Calculated properties

According to SOGGA, a neutral vacancy on the gallium sublattice in Mg5In4Ga (space group P4/mmm, tetragonal) (40 atoms/cell) has a near-Fermi-level density of states (DOS, window half-width ≈ 0.4 eV) of 0.411 states/eV per atom. According to optB86b-vdW, SnGe3 (space group R3m, rhombohedral) (remark: doubtful: it includes the strain energy of another functional's geometry) has a ΔHf of 0.0 eV/atom. At the r²SCAN+D3(BJ)-ATM level, GaAl2AsSb2 (space group I-4m2, tetragonal) shows a ΔHf of -0.3 eV/atom. According to DFT (r2SCAN), YZr5Zn6 (space group Immm) has a ΔHf of -0.3 eV/atom. According to hybrid DFT (HSE06), the (010) surface of BaMg5Pt2 (space group Immm) (12.2 Å film) has a near-Fermi-level density of states (DOS, window half-width ≈ 0.2 eV) of 0.474 states/eV per atom. According to MACE-MPA-0 (machine-learned potential), MgScIr4Ga2 (space group P4/mmm, tetragonal) has a bulk modulus of 206 GPa. At the RPA@r²SCAN level, Mg2Rh4AlSi (space group P4/mmm, tetragonal) shows an enthalpy of mixing ΔH_mix from the Fm-3m end members MgRh2Si and MgRh2Al of -26.25 meV atom⁻¹. At the PET-OMAD-S (machine-learned potential) level, the (100) surface of CaAuInGa (space group C2/m) (10.4 Å film) shows an E_surf of 0.7 J/m². At the DFT (PBEsol) level, a neutral In vacancy (site 4 of 4) in In9SnBi2 (space group P4/mmm) (24-atom cell) shows a mean outward NN displacement Δr around the defect of -0.071 angstrom and a greatest distance moved by any host atom of 0.246 angstrom. According to HISS, SrTiSn3 (space group P63/mmc) has a near-Fermi-level density of states (DOS, window half-width ≈ 0.4 eV) of 0.471 states/eV per atom. According to MVS, a neutral yttrium interstitial in YCoBN (space group P4/nmm, tetragonal) (32 atoms/cell) has a near-Fermi-level density of states (DOS, window half-width ≈ 0.4 eV) of 0.329 states/eV per atom. According to DFT (PBEsol), BaCoSi (space group P4/nmm, tetragonal) (remark: doubtful) has a net magnetic moment μ of 0.1 Bohr magnetons per atom. According to SevenNet-0 (machine-learned potential), a neutral vacancy on the mercury sublattice (site 3 of 3) in Cd3Hg3S5Te (space group P3m1, trigonal) (36-atom supercell, elemental reference states) has a formation energy of 1.7 eV. At the r²SCAN-L level, a neutral nickel-on-iridium antisite defect in IrRh2NiAl4 (space group R-3m, rhombohedral) (32-atom supercell, elemental reference states) (remark: doubtful: it includes the strain energy of another functional's geometry) shows a formation energy of 0.8 eV. According to hybrid DFT (HSE06), Ti2MnIr2NiAl2 (space group P-4m2, tetragonal) has a near-Fermi-level density of states (DOS, window half-width ≈ 0.4 eV) of 0.245 states/eV per atom. At the SCAN level, Al2NAs (space group P3m1, trigonal) shows a near-Fermi-level density of states (DOS, window half-width ≈ 0.4 eV) of 0.077 states/eV per atom. At the hybrid DFT (HSE06) level, the (010) surface of Ba2CaIn2Sb4 (space group C2/m) (7.7 Å film) (remark: doubtful) shows a near-Fermi-level density of states (DOS, window half-width ≈ 0.2 eV) of 0.239 states/eV per atom. According to DFT-LDA, Ti4SnTe8 (space group F-43m, cubic) has a near-Fermi-level density of states (DOS, window half-width ≈ 0.4 eV) of 0.675 states/eV per atom, a spin polarization ratio near the Fermi energy of 22.33 % and a largest on-site spin moment of 0.565 μB. At the DFT-LDA level, the (11-20) surface plane of KCrOsO6 (space group P312, trigonal) (5.1 Å thin film) (remark: not the ground state; doubtful: it includes the strain energy of another functional's geometry) shows an E_surf of 0.2 J/m². At the hybrid DFT (HSE06) level, neutral lithium at an interstitial site in cubic Co3O4 (28 atoms/cell) shows a calculated largest eigenvalue gap in the neighborhood of the Fermi level of 0.823 eV, a calculated gap between the highest occupied and lowest unoccupied levels of 0.823 eV, a net spin magnetization integrated over the cell of 1 μB and a largest on-site spin moment of 2.514 μB. According to DFT (PBEsol), the (110) surface plane of BaSr3Zn2 (space group P4mm, tetragonal) (11.1 Å thin film) has an E_surf of 0.5 J/m². According to optB86b-vdW, the (001) surface plane of Ni4InSn6 (space group I-42m, tetragonal) (9.4 Å thin film) has a near-Fermi-level density of states (DOS, window half-width ≈ 0.2 eV) of 0.580 states/eV per atom. At the r²SCAN+SOC level, Zn substituting for Au in LiAuP2 (space group C2/m) (1 in 12) (remark: doubtful: it includes the strain energy of another functional's geometry) shows a substitution energy E_sub of 0.7 eV. At the DFT (r2SCAN) level, In3Ga4AlSb8 (space group Pm, monoclinic) shows a lattice constant a of 7.718 angstrom, a lattice constant b of 4.450 angstrom and a lattice parameter c of 14.77 angstrom.